[hybrid DFT (HSE06)] Sc2AlF9 in P-3m1, trigonal, (10-10) surface plane, a half-occupied layer of F termination above F, from the bulk band edges: E_vac − E_VBM = 11.9 eV
[hybrid DFT (HSE06)] Mg2InSbN4 in Pmn2_1, orthorhombic, (0 1 0) surface plane, Mg2N2 termination above InSbN, from the bulk band edges: E_vac − E_VBM = 5.7 eV
[hybrid DFT (HSE06)] Rb2NbF6 in P-3m1, trigonal, (10-10) surface plane, RbF termination above 2 F, from the bulk band edges: E_vac − E_VBM = 3.4 eV
[DFT (r2SCAN)] BaLu2O4 in Pnma, orthorhombic, (1 0 1) surface plane, Lu termination above BaO, from the bulk band edges: E_vac − E_VBM = 4.0 eV
[r2SCAN+rVV10] Ba2Mg2P3 in C2/m, monoclinic, (0 0 1) surface plane, P termination above Ba, from the bulk band edges: E_vac − E_VBM = 3.0 eV
[hybrid DFT (HSE06)] C7H9BrCuN in C2/c, (100) surface, ending in 2 H over 2 H and 2 C, from the bulk band edges: E_vac − E_VBM = 5.0 eV
[r2SCAN+U] ZnNiP4O12 in C2/c, monoclinic, (0 0 1) surface plane, 2 O termination above O, from the bulk band edges: E_vac − E_VBM = 9.8 eV
[hybrid DFT (HSE06)] Ba4Y2Fe2O11 in Pmc2_1, orthorhombic, (0 1 0) surface plane, O termination above 2 O, from the bulk band edges: E_vac − E_VBM = 5.6 eV
[DFT (r2SCAN)] chalcopyrite CuInS2 in I-42d, (110) surface, ending in S over CuIn, from the bulk band edges: E_vac − E_VBM = 5.2 eV; vs experiment: CuInS2 (I-42d): ionisation energy 5.05 eV
[hybrid DFT (HSE06)] Na5H29I2O24 in P-1, triclinic, (1 0 1) surface plane, 3 H termination above H, from the bulk band edges: E_vac − E_VBM = 7.1 eV
[DFT (r2SCAN)] Ba2MgSeO6 in Fm-3m, cubic, (1 1 1) surface plane, a half-occupied layer of Mg termination above Ba, from the bulk band edges: E_vac − E_VBM = 3.9 eV
[hybrid DFT (HSE06)] ottemannite Sn2S3, (0 0 1) surface plane, S termination above Sn, from the bulk band edges: E_vac − E_VBM = 5.6 eV; vs experiment: Sn2S3 (Pnma): ionisation energy 4.66 eV (single crystal, 300 K, XPS)